r2SCAN+rVV10 gives Ag<sub>2</sub>BeSnS<sub>4</sub> (I-42m) a total (electronic + ionic) dielectric constant of 9.4.

r2SCANh predicts that Ba2Sn3O8 (C2/m) has a total (electronic + ionic) dielectric constant of 9.6.

r2SCAN+rVV10 predicts that Ca3Ge2P4 (P21/c) has a total (electronic + ionic) dielectric constant of 15.5.

r2SCANh predicts that CaBiTaO5 (Pbca) has a total (electronic + ionic) dielectric constant of 24.7.

r2SCAN+rVV10 gives Cu<sub>3</sub>SbS<sub>3</sub> (P2<sub>1</sub>2<sub>1</sub>2<sub>1</sub>) a total (electronic + ionic) dielectric constant of 12.5.

r2SCANh predicts that chalcopyrite AgGaTe<sub>2</sub> has a total (electronic + ionic) dielectric constant of 11.1. In the lab, AgGaTe2 (I-42d) shows a static permittivity of 15 (chalcopyrite, in the basal plane).

r²SCAN gives defect chalcopyrite CdGa2S4 (I-4) a total (electronic + ionic) dielectric constant of 8.7. When CdGa2S4 (I-4) is measured, the static permittivity is 9.6 (along c, 300 K).

r²SCAN gives Lu<sub>2</sub>(CN<sub>2</sub>)<sub>3</sub> (R-3c) a total (electronic + ionic) dielectric constant of 8.4.

r2SCANh gives CaMg<sub>2</sub>Ga<sub>2</sub>N<sub>4</sub> (Cm) a total (electronic + ionic) dielectric constant of 15.8.

r2SCANh gives Tb2TiO5 (Pnma) a total (electronic + ionic) dielectric constant of 14.3.

HSEsol predicts that Ba<sub>3</sub>Al<sub>2</sub>Sb<sub>4</sub> (Pnma) has a total (electronic + ionic) dielectric constant of 18.3.

r2SCAN+U+rVV10, with HSE06's ε∞ predicts that Gd2W4O15 (P-1) has a total (electronic + ionic) dielectric constant of 12.2.

r2SCAN0 gives Y<sub>3</sub>GaO<sub>6</sub> (Cmc2<sub>1</sub>) a total (electronic + ionic) dielectric constant of 12.5.

r²SCAN gives Sc<sub>2</sub>GeO<sub>5</sub> (C2/c) a total (electronic + ionic) dielectric constant of 11.3.

r2SCANh predicts that Cs2W(O2)4 (P21/c) has a total (electronic + ionic) dielectric constant of 6.4.

r2SCAN+U, with HSE06's ε∞ predicts that Bi<sub>2</sub>FeGaO<sub>6</sub> (R3) has a total (electronic + ionic) dielectric constant of 40.7.

r2SCAN+U, with HSE06's ε∞ gives KBaGdMo<sub>3</sub>O<sub>12</sub> (C2) a total (electronic + ionic) dielectric constant of 10.0.

r2SCAN+U, with HSE06's ε∞ gives V<sub>3</sub>MoO<sub>6</sub> (R3) a total (electronic + ionic) dielectric constant of 16.3.

r2SCANh predicts that Zn<sub>2</sub>GaO<sub>2</sub>N (Cmc2<sub>1</sub>) has a total (electronic + ionic) dielectric constant of 9.2.

HSEsol predicts that ordered In<sub>0.25</sub>Al<sub>0.75</sub>Te (P6<sub>3</sub>mc) has a total (electronic + ionic) dielectric constant of 8.8.

r2SCANh predicts that brownmillerite Sr2In2O5 (Ima2) has a total (electronic + ionic) dielectric constant of 12.6.

r2SCAN+rVV10 predicts that BiRuTe (P2<sub>1</sub>/c) has a total (electronic + ionic) dielectric constant of 36.7.

r2SCAN+U, with HSE06's ε∞ predicts that trirutile NiTa<sub>2</sub>O<sub>6</sub> has a total (electronic + ionic) dielectric constant of 29.6. When NiTa2O6 (P42/mnm) is measured, the static permittivity is 25 (ceramic, at microwave frequency).

HSE06 predicts that Al<sub>4</sub>GeO<sub>8</sub> (C2/m) has a total (electronic + ionic) dielectric constant of 8.3.